Crystal  Symmetry  Functional  Remark  Mixing enthalpy with respect to Cmmm Sr3ZrTi2O9 and Cmmm Sr3ZrHf2O9 [meV per atom]
Sr3ZrHfTiO9  Amm2, No. 38  MACE-MPA-0 (machine-learned potential)  doubtful: the cell and its end members may not have kept one structure  -2.023